Calculations on neutral antisite Te on the S sublattice (Te_S) (site 1 of 2) in Mo3S3SeTe2 in Cm (36-site supercell, all Δμ = 0 relative to the elemental phases) with r2SCAN+D3(BJ) yield an E_form of 1.24 eV.

Calculations on Sc substituting for Mo in Mo in Im-3m (1 in 32) with LDA (remark: doubtful: it includes the strain energy of another functional's geometry) yield a substitution energy of -0.36 eV.

Calculations on Zn substituting for Ge in Co6SiGe2 in P-62m (1 in 6) with GGA-PBEsol yield a density of states within about 0.4 eV of the Fermi energy of 1.263 states/eV per atom, a spin polarization near EF of -51.02 % and a maximum site-projected spin moment of 1.036 Bohr magnetons.

With PBEsol+DMFT, we obtain for a neutral Co vacancy (V_Co) in NbIrCo4 in F-43m (periodic cell with 24 atoms) a largest screened d-shell local moment in the paramagnetic phase of 0.744 Bohr magnetons and a largest instantaneous d-shell moment m_inst of 1.742 Bohr magnetons.

With HSE, we obtain for ScZr4Ru5 in P4/mmm a density of states within about 0.2 eV of the Fermi energy of 0.209 states/eV per atom.

Calculations on the (100) facet of Cs2PbBrI3 in Immm (film 8.8 angstroms in thickness) with LDA yield a conduction band minimum below the vacuum level of 3.56 eV.

Calculations on a free-standing 2D crystal of HoSI in Pmmn (1-layer) with r2SCAN+D3(BJ) yield a calculated band-gap energy of 0.64 eV.

With r²SCAN, we obtain for cubic PdSe2 a unit cell dimension a of 6.237 Å.